Calculated properties

reaction Ni(iPr-amd)2* → Ni(CH3CH(CH3)NC(CH2)NCH(CH3)CH3)(iPr-amd)* + H* on Ni/Si-terminated NiSi(111) precovered with 3.9 I per nm², 1.54 nm² cell, iPr-amd: N,N'-diisopropylacetamidinate by harmonic transition-state theory on r2SCAN+rVV10//rev-vdW-DF2 (remark: the same calculation in rev-vdW-DF2 missed its lab check on clean surfaces' barriers; the barrier may be too high, as the path starts above the reactants' lowest state; may be too fast, as any rise to the separated fragments isn't counted) → log10 of the forward rate constant in s⁻¹ (200 °C) -4.8, log10 of the forward rate constant in s⁻¹ (300 °C) -1.8, log10 of the forward rate constant in s⁻¹ (400 °C) 0.4, log10 of the reaction probability per collision from the gas (300 °C, if the layer doesn't block it) -7.9
anatase titanium(IV) oxide, Mg(Ti) center, total magnetization (μB): 1 for q = -1, 0 for q = -2 by HISS + one-dimensional multiphonon theory with HSE06 coupling (remark: one charge is never the lowest (negative U); the carrier changes its orbital on the way; other routes probably dominate; such values missed their lab check badly, and real capture can be far faster) → direct multiphonon capture cross-section at 300 K (electron capture at charge -1) 2.4e-21 cm²
pentatitanium trisilicide (Ti5Si3) (P63/mcm, no. 193), one Cl atom captured by the Si monovacancy, chlorine with 9 Ti and 2 Si in its coordination shell by r2SCAN+rVV10 on rescaled r2SCAN geometries (remark: not checked against measurements) → binding energy of interstitial Cl to the vacancy (positive if they attract, without zero-point energy) 0.99 eV, binding energy of interstitial Cl to the vacancy (positive if they attract, with zero-point energy from r2SCAN) 1.01 eV
alpha-Al2O3 (R-3c), Ca on Al's site next to Si on Al's site, charge +2, spin 1, about C1 symmetry, nucleus: Ca with 6 O at 2.07 to 2.35 Å, part of the defect, 4.13 Å from the atom with the most spin by HSE06 → quadrupole coupling eQVzz/h of ⁴³Ca 4.11 MHz, field-gradient asymmetry η 0.73, net spin on the atom (in its Voronoi cell) 0.028 electrons, net s spin on the atom (in its PAW sphere) 0.007 electrons, net p spin on the atom (in its PAW sphere) 0.010 electrons, net d spin on the atom (in its PAW sphere) 0.017 electrons